IrSi (iridium monosilicide) in Pnma, #62, Ag diffusion via vacancies, Ir-site species + V_Ir pair, cell setting with b < a < c by r2SCAN → Bader charge of Ag (in the lowest state) -0.11 e, magnetic moment of Ag (in the lowest state) 0 μB, relaxation volume (in the lowest state) 0.0 Å³, shortest Ag-Si distance (in the lowest state) 2.53 Å, shortest Ag-Ir distance (in the lowest state) 2.79 Å
NbC (niobium carbide) in Fm-3m, #225, Ag diffusion via vacancies, occupying the C lattice site, associated with a missing C atom by r2SCAN → Bader charge of Ag (in the lowest state) -0.71 e, magnetic moment of Ag (in the lowest state) 0 μB, relaxation volume (in the lowest state) 14.0 Å³, shortest Ag-Nb distance (in the lowest state) 2.51 Å, shortest Ag-C distance (in the lowest state) 3.16 Å
added Ag atom in a-Si2N2O, total charge +1, sample mean over the set of cells by r2SCAN (remark: a learned potential made the glass; the guest binds to a flaw of the glass in some cells) → Bader charge of Ag (at the start of migration) 0.66 e, net spin moment (at the start of migration) 0.0 μB, distance from Ag to its nearest atom (at the start of migration) 2.29 Å, strain energy of the glass (at the start of migration) 0.28 eV